Calculated properties

Q: What does HSE06 give for iron replacing gallium in Sr3Ga2P4 (C2/c)?
A: The (0/-) acceptor level above the valence band is 0.66 eV and the (0/-) acceptor level below the conduction band is 1.11 eV.

Q: What does r2SCAN with HSE06 band edges give for Eu on Zr's site in Zr5Ti7O24 (Pc) (site 2a at 0.78 0.25 0.72, in the growth that favours it most) (remark: further charges may be stable)?
A: The defect formation energy at mid-gap is 0.22 eV.